DFT results

| crystal | system | functional | remark | result |
|---|---|---|---|---|
| MnBr(CO)4⁻ + CO⁺ ion-pair channel of gas-phase MnBr(CO)5 under electron impact | - | B2GP-PLYP-D3(BJ)//ωB97X-D3(BJ) | not checked against measurements; spin-contaminated | thermochemical threshold at 0 K 13.39 eV |
| a-InGaZnO (In:Ga:Zn = 1:3:2) | O atom (bonded to 1 Ga and 2 Zn; 3.04 Å from the defect) at an O vacancy holding one H (charge -1; as H on metal; the missing O was bonded to 2 Ga and 1 Zn; nearest metals Zn at 1.2 Å, Ga at 1.8 Å, Ga at 2.2 Å, Zn at 3.1 Å and Zn at 3.6 Å) | r2SCAN | not checked against measurements; a learned potential made the glass; metals trap two of the electrons, and in HSE06 such forms are almost never as stable as charge +1; includes a lasting rearrangement of the glass; without the cell's charged background, about 0.2 eV higher per unit of positive charge; with the core hole its sign may differ | O 1s binding energy shift without final-state effects, relative to the O average in the defect-free film -0.70 eV; change in the atom's initial-state O 1s binding energy on introducing the defect 0.01 eV |